Computed values

formula & symmetry & system & method & remark & work function [eV] \\
\hline
Hf$_{2}$PSe & R3m, no. 160 & (11-20) surface, 3.6 Å film & HSE06 hybrid DFT & doubtful & 4.23 \\
zirconium titanium germanide Zr$_{2}$Ti$_{3}$Ge$_{4}$ & P2$_{1}$/c, no. 14 & (100) surface, 13.0 Å film & r2SCAN+SOC & - & 4.78 \\
intermetallic Ru$_{2}$Ni$_{3}$Cu$_{2}$ & R3m, no. 160 & (11-20) surface, 6.4 Å film & DFT (PBEsol) & - & 4.60 \\
intermetallic Ti$_{7}$Mn$_{2}$ & C2/m, no. 12 & (110) surface, 11.5 Å film & r2SCAN-L & - & 3.51 \\
MgNiIn & Pnma & (010) surface, 6.4 Å film & rev-vdW-DF2 & - & 4.09 \\
TiV2WN2 & Imm2 & (010) surface, 6.3 Å film & HSE06 hybrid DFT & - & 3.75 \\
Ti5AuIn4 & P4/mmm & (101) surface, 11.7 Å film & OFR2 & - & 3.71 \\
intermetallic La$_{6}$GaSn$_{2}$ & - & slab model of the (10-10) surface, about 7 Å thick (on the ordered crystal's own axes) & DFT (PBEsol) & - & 2.88 \\